Crystal & Symmetry & System & Functional & Remark & Seebeck coefficient at 600 K and a carrier concentration of 1e+18 cm⁻³ [μV K⁻¹] & Seebeck coefficient at 600 K and a carrier concentration of 1e+19 cm⁻³ [μV K⁻¹] & Seebeck coefficient at 600 K and a carrier concentration of 1e+20 cm⁻³ [μV K⁻¹] & Seebeck coefficient at 600 K and a carrier concentration of 1e+21 cm⁻³ [μV K⁻¹] \\
\hline
Ag2ZnSiTe4 & I-4 & holes & r2SCAN+SOC & The undoped crystal's own electrons and holes change the coefficient by 10 μV/K or more up to 10¹⁸ per cm³ at 900 K, and the second set's often at heavier doping and lower temperature too. Those values hang on the gap, and on giving electrons and holes the same relaxation time. r2SCAN usually makes a gap too narrow. HSE06 gives these bands a gap of 1.38 eV & 541 & 348 & 184 & 74 \\